brownmillerite dicalcium aluminate was studied in an optimally tuned hybrid (PBE-based), where its computed difference between the minimum direct gap and the fundamental gap with the optimally tuned hybrid functional equals 0.00 eV, its tuned amount of Fock exchange in the short range equals 32.0 % and its ⟨r²⟩ − ⟨r⟩² of the Wannier function used for tuning equals 1.02 Å². orthorhombic BaCaSn in Pnma, #62 was studied in hybrid DFT (HSE06), where its computed direct gap Eg^dir equals 0.69 eV, its density ρ equals 4.28 g/cm³ and its energy relative to competing phases equals -60 meV per atom. Within DFT (r2SCAN), cubic ScHf3Os4 in Im-3m, #229 is found to have a shear modulus of 121 GPa and a Young's modulus E of 307 GPa. Within HSE06 with independent particles, at long wavelengths, MgInMoF6 in Imma (wavelength: 193) is found to have a zero-frequency refractive index n(0) from HSE06 bands in the IPA of 1.61 and a static birefringence Δn (HSE06, IPA) of 0.116. Within r²SCANh, tetragonal GeSi4As4 in I-4, #82 is found to have a volume of 21.9 Å³ per atom. Within r²SCAN+rVV10 with independent particles and HSE06's gap, trigonal ordered In0.5Al0.5TeI0.5Cl0.5 in P3m1, #156 is found to have a spread in the absorption edge across light polarizations of 0.82 eV, an IPA optical dielectric constant of 5.51, a photovoltaic efficiency limit for an absorber thickness of 500 nm of 12.1 % and an absorption coefficient at 589 nm of 0.00 per μm. Within r²SCAN+rVV10, cubic Ru2TaIn in Fm-3m, #225 is found to have a compression modulus of 249 GPa. α-cadmium diphosphide was studied in strained cells' levels (r²SCAN, without spin-orbit coupling), where its electron deformation potential equals 0.9 eV. Within r²SCAN+rVV10, InAlP2 in P-4m2 is found to have a volume of 22.8 Å³ per atom. Within r²SCAN+rVV10, monoclinic SbSe2 in C2/m, #12 is found to have a shear modulus of 14 GPa and a Young's modulus E of 35 GPa. orthorhombic Zn2VN3 in Imm2, #44 (temperature: 300) was studied in DFT (r2SCAN), where its largest principal value of the r2SCAN BTE lattice thermal conductivity tensor at 300 K equals 43.13 W/(m·K), its average lattice thermal conductivity κL at 300 K without isotope scattering (Boltzmann transport equation, r2SCAN) equals 38.74 W/(m·K), its four-phonon contribution to the total scattering rate of heat-carrying phonons at 300 K (BTE, r2SCAN) equals 6.6 %, its r2SCAN BTE mean free path Λ50 at 50% thermal conductivity accumulation at 300 K equals 240.7 nm, its κL along a at 300 K (BTE, r2SCAN) equals 43.13 W/(m·K) and its r2SCAN lattice thermal conductivity κL in the b direction at 300 K from the phonon Boltzmann equation equals 33.54 W/(m·K). triclinic SnC2NH8I3 in P1, #1 was studied in optB86b-vdW, where its computed direct gap Eg^dir equals 1.02 eV. Within DFT (r2SCAN), rhombohedral CsW3Br3Cl4 in R3, #146 is found to have a formation energy per atom of -1.05 eV per atom. triclinic TlPb3Cu2GaSiO8 in P-1, #2 was studied in r²SCAN+U, where its formation energy per atom equals -1.57 eV per atom. monoclinic Zr2TeO6 in P21/c, #14 was studied in r²SCAN+D4, where its total magnetic moment per atom equals 0.00 μB per atom. Within hybrid DFT (HSE06), cubic Cs2PtSe12 in P213, #198 is found to have a computed band gap Eg of 1.91 eV.